O2 adsorbed on hydroxylated α-Al2O3(1-102), with 4.1 terminal OH and 4.1 bridging OH per nm², coverage 0.82 per nm², intact by ωB97M-V//r2SCAN+rVV10 (remark: not checked against measurements) => E_slab+ads − E_slab − E_ads,free -0.21 eV
Co(iPr-amd)2 adsorbed on Si-terminated CoSi2(111) precovered with 2.0 N(CH3)2 per nm², 1.49 nm² cell, iPr-amd: N,N'-diisopropylacetamidinate by optB88-vdW//rev-vdW-DF2 (remark: the same calculation in rev-vdW-DF2 missed its lab check on clean surfaces) => chemisorption or physisorption energy (negative if bound) -1.78 eV
SiH(CH₃)₃ adsorbed on the Ru(0001) surface precovered with 5.9 × 10^14 CH₃/cm², in-plane cell area 1.02 nm² by RPBE//rev-vdW-DF2 (remark: the same calculation in rev-vdW-DF2 missed its lab check on clean surfaces; an adsorbed state may be short-lived) => chemisorption or physisorption energy (negative if bound) 0.40 eV
Al(CH3)2Cl adsorbed on Al-terminated RuAl(100) precovered with 13.0 F per nm², 1.07 nm² cell by rev-vdW-DF2 (remark: this method missed its lab check on clean surfaces; the surface itself rearranges; the layer rearranges into a higher form than its reference, and a lower one may exist; an adsorbed state may be short-lived) => chemisorption or physisorption energy (negative if bound) -1.52 eV
RuO₄ on clean Ti(0001), molecular adsorption, coverage 0.84 nm⁻² by rev-vdW-DF2 (remark: the same calculation in r2SCAN+rVV10 missed its lab check; the program warned about an electronic state; partly dissociated, with a bond stretched by over 18%; at best metastable, as a reacted form is lower in r2SCAN+rVV10) => E_slab+ads − E_slab − E_ads,free -11.43 eV
Mo(PhMe)2 adsorbed on Mo(110) precovered with 1.1 PhMe per nm², 1.75 nm² cell by RPBE//rev-vdW-DF2 (remark: the same calculation in rev-vdW-DF2 missed its lab check on clean surfaces) => chemisorption or physisorption energy (negative if bound) 0.48 eV, adsorption energy relative to that on the clean surface (positive = destabilized) 0.44 eV
Rh(100) with adsorbed CH₃CH₂CHCH₂ by rev-vdW-DF2 (remark: this method missed its lab check) => chemisorption or physisorption energy (negative if bound) -1.53 eV, formation energy relative to CH₄(g) and H₂(g) 1.94 eV
N2H4 adsorbed on GaN(0001), with NH2 on three in four of the top Ga atoms and NH3 on the rest, coverage 0.95 per nm², intact by ωB97M-V//r2SCAN+rVV10 (remark: not checked against measurements; the slab has an unscreened polarization field) => E_slab+ads − E_slab − E_ads,free -0.41 eV
RuCp2 adsorbed on Ge(111), with one H on each top Ge atom, molecular adsorption, coverage 0.80 nm⁻² by r2SCAN+rVV10 (remark: not checked against measurements) => E_slab+ads − E_slab − E_ads,free -0.42 eV
WCl₅-adsorbed hydroxylated m-HfO₂ (001) surface, 7.6 bridging OH groups/nm², molecular adsorption, coverage 0.95 nm⁻² by r2SCAN+rVV10 (remark: not checked against measurements; a bond of the surface opens) => E_slab+ads − E_slab − E_ads,free -2.76 eV
EtOH adsorbed on β-Si3N4(0001) with 6.0 Si-H and 6.0 NH per nm², molecular adsorption, coverage 0.67 nm⁻² by rev-vdW-DF2//r2SCAN+rVV10 (remark: not checked against measurements) => E_slab+ads − E_slab − E_ads,free -0.49 eV
Si3H8 adsorbed on Ni-terminated δ-Ni2Si(100) (axes b < a < c) precovered with 13.4 Si per nm², 1.05 nm² cell by r2SCAN+rVV10//rev-vdW-DF2 (remark: the same calculation in rev-vdW-DF2 missed its lab check on clean surfaces) => chemisorption or physisorption energy (negative if bound) -0.59 eV
AlCpI2 adsorbed on Al/Cu-terminated η2-CuAl(001) (axes b < c < a) by optB88-vdW//rev-vdW-DF2 (remark: the same calculation in rev-vdW-DF2 missed its lab check; an adsorbate's ring lies on the surface, and has nearly left its metal) => chemisorption or physisorption energy (negative if bound) -2.85 eV, formation energy referenced to solid Al and gas-phase CH₄, HI and H₂ 0.83 eV
InMe3 adsorbed on bare tetragonal SrTiO3(001), SrO-ended, coverage 0.83 per nm², intact by HSE06-D3//r2SCAN+rVV10 (remark: not checked against measurements; the real surface's reconstruction is left out) => E_slab+ads − E_slab − E_ads,free -2.40 eV
Si₂H₆ on the Si-terminated (110) surface of Mo₃Si precovered with 7.4 Br/nm², in-plane cell area 1.35 nm² by rev-vdW-DF2 (remark: this method missed its lab check on clean surfaces) => chemisorption or physisorption energy (negative if bound) -0.30 eV
TiCl₄ adsorbate on the Si termination of TiSi₂(111) (C54 structure) with an existing iodine adlayer of 5.9 atoms nm⁻², in-plane cell area 1.36 nm² by rev-vdW-DF2 (remark: this method missed its lab check on clean surfaces; the layer has a lower arrangement that the search missed) => chemisorption or physisorption energy (negative if bound) -0.45 eV
SiH₃N(CH₃)₂ on Co/Si-terminated CoSi(100) in the presence of preadsorbed chlorine (8.5 × 10¹⁴ atoms/cm²), in-plane cell area 1.17 nm² by r2SCAN+rVV10//rev-vdW-DF2 (remark: the same calculation in rev-vdW-DF2 missed its lab check on clean surfaces; the surface itself rearranges; the slab's lower magnetic state isn't used) => chemisorption or physisorption energy (negative if bound) -0.41 eV
CH3COOH adsorbed on clean NiO(100), molecular adsorption, coverage 0.73 nm⁻² by rev-vdW-DF2//r2SCAN+rVV10 (remark: not checked against measurements; no Hubbard U; at best metastable, as a reacted form is lower in r2SCAN+rVV10) => E_slab+ads − E_slab − E_ads,free -1.07 eV
methyl alcohol adsorbed on an uncovered silver (111) surface, molecular adsorption, coverage 0.87 nm⁻² by rev-vdW-DF2 (remark: the same calculation in r2SCAN+rVV10 missed its lab check) => E_slab+ads − E_slab − E_ads,free -0.35 eV
GaMe3 adsorbed on AlN(10-10), with one OH on each top Al and one H on each top N, molecular adsorption, coverage 1.08 nm⁻² by r2SCAN+rVV10 in VASP (remark: not checked against measurements; the surface is metastable, as it has a lower form) => E_slab+ads − E_slab − E_ads,free -0.98 eV
Hf(NEtMe)4 adsorbed on bare wurtzite ZnO(10-10), coverage 0.54 per nm², intact by HSE06-D3//r2SCAN+rVV10 (remark: not checked against measurements) => E_slab+ads − E_slab − E_ads,free -3.90 eV
CO₂ adsorbate on a clean In₀.₅Ga₀.₅As(110) substrate, molecular adsorption, coverage 0.69 nm⁻² by r2SCAN+rVV10 (remark: this method missed its lab check; the alloy is an ordered stand-in) => E_slab+ads − E_slab − E_ads,free -0.35 eV
atomic F adsorbed on Si-terminated NbSi2(10-12) precovered with 16.3 F per nm², 1.53 nm² cell by optB88-vdW//rev-vdW-DF2 (remark: the same calculation in rev-vdW-DF2 missed its lab check on clean surfaces; the surface itself rearranges; the layer rearranges into a higher form than its reference, and a lower one may exist; the layer has a lower arrangement that the search missed; may include a further rebuilding of the surface) => chemisorption or physisorption energy (negative if bound) -4.95 eV, adsorption energy relative to that on the clean surface (positive = destabilized) 0.18 eV
SiH2I2 adsorbed on Si-terminated TaSi2(10-12) precovered with 11.8 Si per nm², 1.53 nm² cell by r2SCAN+rVV10//rev-vdW-DF2 (remark: the same calculation in rev-vdW-DF2 missed its lab check on clean surfaces) => chemisorption or physisorption energy (negative if bound) -0.68 eV